Within HSE, PdB in Cmcm (constrained to the NiB lattice) is found to have a calculated band gap of 0.00 eV.
Within HSE, ordered AgAlSe1.5S0.5 in C2 is found to have a mean distance from Se to its 4 nearest neighbours of 2.537 Å and a mean distance from S to its 4 nearest neighbours of 2.423 Å.